According to DFT-PBEsol, perovskite BaTiO3 with 2 Er for Ti and 1 O vacancy in 8 formula units (lowest arrangement found, stress-free, space group P1) (remark: not checked against measurements) has an ω<sub>min</sub> of the optical phonons at Γ (39-atom cell, nonanalytic term excluded) of 76 1/cm and a highest optical phonon frequency at q = 0 (39-atom cell, no non-analytical correction) of 824 1/cm.
According to DFT-PBEsol, a (100) superlattice of rutile TiO2 and ZrO2 (7 and 1 cation planes in turn, stress-free, space group P2) (remark: not checked against measurements; the rutile cell can't hold a distortion that may lower it) has an ω<sub>min</sub> of the optical phonons at Γ (48-atom cell, nonanalytic term excluded) of 56 1/cm and a highest optical phonon frequency at q = 0 (48-atom cell, no non-analytical correction) of 800 1/cm.